Calculated properties

r2SCAN molecular dynamics run on restructured amorphous Si3N4 with fluorine and NH, one impact of a neutral 15 eV Ar atom, incident along the normal, aimed at a point 0.1 Å from the highest Si atom, on a line that passes 0.69 Å from F 0.6 Å above the top and 0.10 Å from Si 0.8 Å below the top, slab at 0 K (remark: one trajectory, not a mean; a learned potential made the glass) finished: kinetic energy of the atoms that stay (at the run's end, after 324 fs) = 4.08 eV, gain in potential energy (at the run's end, after 324 fs) = 4.27 eV, energy carried off by the damping that stands for the surrounding solid (at the run's end, after 324 fs) = 4.81 eV